First-principles data

crystal  symmetry  case  method  remark  result
wurtzite GaN  P63mc  Sc–vacancy complex (Sc_Ga–v_N), charge +1, atom: N with 3 Ga at 1.95 Å and 1 Sc at 2.06 Å, 2.1 Å from the defect  r2SCAN meta-GGA  the vacancy's electrons may be shared out unevenly  Bader charge of N (ground state) -1.66 e; change in the Bader charge of N (from the perfect crystal) -0.05 e
bare, distorted (100) surface of cubic TaN  -  surface N atom (bonded to 2 Ta, and to C of the adsorbate; 0.8 Å above the adsorbate-free surface's top heavy atom) beside reacted CF (split into C (on N and Ta) and F (on Ta)), surface coverage 0.65 nm⁻²  r2SCAN on r2SCAN+rVV10 geometries  the thin slab distorts; the surface is metastable, as it has a lower form; other products may be lower  Bader charge of N (ground state) -1.32 e; Bader charge of N (with the core hole, counting its charge) -1.24 e
wurtzite AlN  P63mc  Ga–Li complex (Ga_Al–Li_Al), charge -2, atom: N with 2 Al at 1.81 Å, 1 Ga at 1.88 Å and 1 Li at 2.01 Å, 1.9 Å from the defect  r2SCAN meta-GGA  -  Bader charge of N (ground state) -2.13 e; change in the Bader charge of N (from the perfect crystal) 0.28 e
metal-insulator-metal stack (amorphous ZrO2, TiN(001) electrodes, O excess of 5.2 atoms/nm²)  -  N atom (bonded to 1 N at 1.41 Å and 4 Ti at 2.02 to 2.26 Å; 2.7 Å from the defect's centre; in the electrode's outer plane) at interstitial O (2.3 Å into the electrode from the electrode's outer plane) in a stack  r2SCAN meta-GGA  one small model of the interface; includes a wider rearrangement of the stack; atoms move off their sites  Bader charge of N (ground state) -1.09 e
bare (10-10) face of beta-Si3N4  -  surface N atom (bonded to 3 Si; 2.0 Å below the adsorbate-free surface's top heavy atom; N-Si 1.73 to 1.75 Å) beside intact adsorbed O3, surface coverage 0.76 nm⁻²  r2SCAN on r2SCAN+rVV10 geometries  a bond of the surface opens  Bader charge of N (ground state) -2.31 e; Bader charge of N (with the core hole, counting its charge) -1.73 e